{"formula": "tetragonal Ni₂Ag₂SnSb", "sg": "P4mm, tetragonal", "xc": "HSE06", "average volume per atom [Å^3/atom]": 17.0}
{"formula": "τ-MnAl", "sg": "P4/mmm", "case": "+0.5% uniaxial strain along [100]", "xc": "HISS", "remark": "doubtful", "energy relative to the unstrained structure [meV atom⁻¹]": 0.224, "longitudinal stress in uniaxial tension (+) or compression (−) [GPa]": 0.862}